First-principles data

* rhombohedral ordered Rb0.5K0.5PbI3 [R3], Te incorporated on the I sublattice (site 1 of 2), 1 in 18: CAM-B3LYP (remark: doubtful) theoretical widest gap near the Fermi level 3.627 eV